hydroxylated wurtzite ZnO(0001) surface with a bridging OH density of 5.6 nm⁻², reaction O-ZnEt* + H2O2 → O-Zn(OEt)* + H2O (oxidant's insertion; following O-H* + ZnEt2 → O-ZnEt* + C2H6; the grafted Zn is bonded to one O and one OH of the surface), 1.08 nm² simulation cell; r2SCAN+rVV10 (remark: other bonds change too; the polar slab has an unscreened field; the saddle covers only a later part of the step); TS distance between the Zn and O atoms that become bonded: 1.99 Å; TS distance between the C and O atoms that become bonded: 2.36 Å; TS distance between the H and O atoms that become bonded: 1.76 Å; TS bond length of the Zn–C bond that is cleaved: 3.05 Å; TS bond length of the O–O bond that is cleaved: 2.64 Å; TS bond length of the O–H bond that is cleaved: 0.99 Å